* Ta4Nb4Mo, (110) slab, ≈14-Å-thick layer with the outermost Nb substituted by Ti, indices in the ordered crystal's lattice basis: DFT (PBEsol) work function 4.35 eV
* Mg6PtGa2 [P31m], Sn substituting for Mg (13-fold site), 1 in 36: HSE12 DOS within ~0.4 eV of EF 0.292 states/eV per atom
* tetragonal Ca5Se4Te [#87], neutral Ca vacancy defect (next to 4 Se and 2 Te), 30-atom supercell, referenced to the pure elements: DFT (PBEsol) energy of formation 6.00 eV
* orthorhombic LiAgCuPS4 [#39]: sX-LDA (remark: doubtful: it includes the strain energy of another functional's geometry) mixing enthalpy with respect to Aem2 Ag2CuPS4 and Aem2 Li2CuPS4 9.803 meV per atom